Compound, Space group, System, Theory, Computed band gap [eV]
RbK₂LaCl₆ (rubidium potassium lanthanum chloride), No. 146, under uniaxial strain of +1.5% in the [0001] direction, r2SCANh, 6.69
Al₃As₂P, No. 156, -, DFT-LDA, 1.24